DFT results

With DD-RSH-CAM with spin-orbit coupling, we obtain for Li3Cu2Al5S10 (P21) a calculated excess of the least direct gap over the band gap by DD-RSH-CAM of 0.00 eV.

With DD-RSH-CAM with spin-orbit coupling, we obtain for CdZrO3 (Pnma) a calculated excess of the least direct gap over the band gap by DD-RSH-CAM of 0.00 eV.